DFT results

1. amorphous-phase InGaZnO₄, Zn atom (bonded to 4 O; 3.47 Å from the defect) at an O vacancy (charge +2; the missing O was bonded to 1 In, 1 Ga and 2 Zn; nearest metals Zn at 1.9 Å, Ga at 2.1 Å, Zn at 2.5 Å, In at 3.0 Å and Ga at 3.1 Å): HSE06 on r2SCAN geometries (remark: such values missed their lab check; a learned potential made the glass) ⁶⁷Zn C_Q -31.8 MHz